single F adatom on the Ir(111) surface by r2SCAN+rVV10 → shortest adatom–Ir bond length at the saddle point of the hop with the lowest activation energy 2.09 Å, zTS − z_top(clean) for the lowest-barrier hop 1.77 Å, atoms-in-molecules (AIM) charge at the saddle point of the minimum-barrier hop -0.61 e, unsigned Hirshfeld spin moment of the adatom in the transition state for the easiest hop 0.00 μB